First-principles data

Crystal & System & Functional & Remark & Quadrupole coupling C_Q of ¹¹⁵In [MHz] & Field-gradient asymmetry η \\
\hline
low-density amorphous InGaZnO₄ (4.75 g/cm³) & In atom (bonded to 4 O; 3.83 Å from the defect) at an O vacancy holding one H (charge +1; as H on metal; the missing O was bonded to 3 In; nearest metals In at 2.0 Å, In at 2.2 Å, In at 2.3 Å, Ga at 3.2 Å and Zn at 3.6 Å) & r²SCAN & such values missed their lab check, which had only other elements; a learned potential made the glass & -118 & 0.70 \\